Simulation summary

Y₃MgCo₂ [P4/mmm] / DFT-r2SCAN / unscreened plasma energy of free electrons 3.62 eV / least unscreened plasma energy over polarisations 3.21 eV / lowest plasmon 12.20 eV / sunlight absorbed by an opaque piece 48 % / daylight through a 10 nm film 26 % / width of hyperbolic range 0.00 eV
TiVMoCo [P4mm] / DFT-r2SCAN / unscreened plasma energy of free electrons 3.50 eV / least unscreened plasma energy over polarisations 2.77 eV / lowest plasmon 12.60 eV / plasmonic quality −ε1/ε2 at 633 nm 0.10 / sunlight absorbed by an opaque piece 37 % / daylight through a 10 nm film 14 %
KTa₂Te₄ [C2/m] / r2SCAN+rVV10 / unscreened plasma energy of free electrons 1.68 eV / least unscreened plasma energy over polarisations 1.01 eV / lowest plasmon 16.26 eV / sunlight absorbed by an opaque piece 66 % / daylight through a 10 nm film 53 % / width of hyperbolic range 0.00 eV
Mg₂TiGa [P4/mmm] / DFT-r2SCAN / unscreened plasma energy of free electrons 2.50 eV / least unscreened plasma energy over polarisations 1.54 eV / lowest plasmon 13.95 eV / sunlight absorbed by an opaque piece 45 % / daylight through a 10 nm film 19 % / width of hyperbolic range 0.00 eV
Hf₂Be₂Tl [Cmmm] / DFT-r2SCAN / unscreened plasma energy of free electrons 3.83 eV / least unscreened plasma energy over polarisations 2.82 eV / lowest plasmon 15.86 eV / sunlight absorbed by an opaque piece 46 % / daylight through a 10 nm film 26 % / width of hyperbolic range 0.00 eV
Ba6Bi3O2 [I4/mmm] / r2SCAN+rVV10 / unscreened plasma energy of free electrons 1.61 eV / least unscreened plasma energy over polarisations 0.27 eV / lowest plasmon 1.01 eV / width of clear window above plasmon 0.83 eV / sunlight absorbed by an opaque piece 74 % / daylight through a 10 nm film 63 %
Ti₂RhPd₅ [Pbam] / DFT-r2SCAN / unscreened plasma energy of free electrons 3.36 eV / least unscreened plasma energy over polarisations 3.19 eV / lowest plasmon 9.21 eV / sunlight absorbed by an opaque piece 38 % / daylight through a 10 nm film 9 % / width of hyperbolic range 0.00 eV
TiIrSn [F-43m] / DFT-r2SCAN / unscreened plasma energy of free electrons 3.06 eV / lowest plasmon 7.18 eV / sunlight absorbed by an opaque piece 52 % / daylight through a 10 nm film 15 % / mean interband ε2 from 800 to 2500 nm 9.6
Ta2Ni3Pt2 [C2/m] / DFT-r2SCAN / unscreened plasma energy of free electrons 3.50 eV / least unscreened plasma energy over polarisations 2.68 eV / lowest plasmon 14.64 eV / sunlight absorbed by an opaque piece 46 % / daylight through a 10 nm film 17 % / width of hyperbolic range 0.00 eV
LaRhIrGe2 [I-4m2] / DFT-r2SCAN / unscreened plasma energy of free electrons 4.02 eV / least unscreened plasma energy over polarisations 3.04 eV / lowest plasmon 14.79 eV / sunlight absorbed by an opaque piece 48 % / daylight through a 10 nm film 29 % / width of hyperbolic range 0.00 eV
Y₃Cu₄Al₂ [C2/m] / DFT-r2SCAN / unscreened plasma energy of free electrons 3.79 eV / least unscreened plasma energy over polarisations 2.96 eV / lowest plasmon 13.32 eV / plasmonic quality −ε1/ε2 at 633 nm 0.80 / sunlight absorbed by an opaque piece 36 % / daylight through a 10 nm film 39 %
Y₆As₃TeS₂ [C2/m] / DFT-r2SCAN / unscreened plasma energy of free electrons 4.14 eV / least unscreened plasma energy over polarisations 3.64 eV / lowest plasmon 1.67 eV / width of clear window above plasmon 0.31 eV / sunlight absorbed by an opaque piece 53 % / daylight through a 10 nm film 72 %
Zr₄ZnGa [I422] / DFT-r2SCAN / unscreened plasma energy of free electrons 3.08 eV / least unscreened plasma energy over polarisations 2.37 eV / lowest plasmon 16.65 eV / plasmonic quality −ε1/ε2 at 633 nm 0.06 / sunlight absorbed by an opaque piece 38 % / daylight through a 10 nm film 19 %
Sc₄Pd₃Ga₁₆ [P4/mmm] / DFT-r2SCAN / unscreened plasma energy of free electrons 3.55 eV / least unscreened plasma energy over polarisations 2.63 eV / lowest plasmon 14.56 eV / plasmonic quality −ε1/ε2 at 633 nm 0.02 / sunlight absorbed by an opaque piece 38 % / daylight through a 10 nm film 15 %
LaRh6In5 [Cmmm] / DFT-r2SCAN / unscreened plasma energy of free electrons 3.33 eV / least unscreened plasma energy over polarisations 3.08 eV / lowest plasmon 12.12 eV / sunlight absorbed by an opaque piece 47 % / daylight through a 10 nm film 23 % / width of hyperbolic range 0.00 eV
BaAuSnGe₂ [I4mm] / DFT-r2SCAN / unscreened plasma energy of free electrons 4.84 eV / least unscreened plasma energy over polarisations 2.65 eV / lowest plasmon 11.49 eV / plasmonic quality −ε1/ε2 at 633 nm 0.23 / sunlight absorbed by an opaque piece 40 % / daylight through a 10 nm film 27 %
Pd₆CuGa [P4/mmm] / DFT-r2SCAN / unscreened plasma energy of free electrons 5.52 eV / plasmonic quality −ε1/ε2 at 633 nm 0.61 / sunlight absorbed by an opaque piece 30 % / daylight through a 10 nm film 26 % / width of hyperbolic range 0.00 eV / mean interband ε2 from 800 to 2500 nm 44
LiAcPd₂Ge₂ [P3̄m1] / DFT-r2SCAN / unscreened plasma energy of free electrons 4.86 eV / least unscreened plasma energy over polarisations 4.31 eV / lowest plasmon 13.38 eV / plasmonic quality −ε1/ε2 at 633 nm 0.22 / sunlight absorbed by an opaque piece 43 % / daylight through a 10 nm film 36 %
MgNi₂Ge₂ [I4/mmm] / DFT-r2SCAN / unscreened plasma energy of free electrons 5.48 eV / least unscreened plasma energy over polarisations 5.22 eV / lowest plasmon 16.34 eV / plasmonic quality −ε1/ε2 at 633 nm 0.64 / sunlight absorbed by an opaque piece 37 % / daylight through a 10 nm film 40 %
YNb₂Ru₂ [I4/mmm] / DFT-r2SCAN / unscreened plasma energy of free electrons 3.65 eV / least unscreened plasma energy over polarisations 3.52 eV / lowest plasmon 13.53 eV / sunlight absorbed by an opaque piece 47 % / daylight through a 10 nm film 24 % / width of hyperbolic range 0.00 eV
Y₄SiAsTe₂ [P2/m] / r2SCAN+rVV10 / unscreened plasma energy of free electrons 3.47 eV / least unscreened plasma energy over polarisations 3.06 eV / lowest plasmon 0.98 eV / width of clear window above plasmon 0.02 eV / sunlight absorbed by an opaque piece 63 % / daylight through a 10 nm film 44 %
Pt₂AgIn₂ [P4/mbm] / DFT-r2SCAN / unscreened plasma energy of free electrons 6.12 eV / least unscreened plasma energy over polarisations 5.49 eV / lowest plasmon 10.35 eV / plasmonic quality −ε1/ε2 at 633 nm 0.47 / sunlight absorbed by an opaque piece 35 % / daylight through a 10 nm film 26 %
LaSc2Zn9 [R-3m] / DFT-r2SCAN / unscreened plasma energy of free electrons 4.05 eV / least unscreened plasma energy over polarisations 3.93 eV / lowest plasmon 13.14 eV / plasmonic quality −ε1/ε2 at 633 nm 0.27 / sunlight absorbed by an opaque piece 38 % / daylight through a 10 nm film 28 %
Sr₆IrPt [Amm2] / r2SCAN+rVV10 / unscreened plasma energy of free electrons 2.46 eV / least unscreened plasma energy over polarisations 1.92 eV / lowest plasmon 6.43 eV / plasmonic quality −ε1/ε2 at 633 nm 0.33 / sunlight absorbed by an opaque piece 47 % / daylight through a 10 nm film 43 %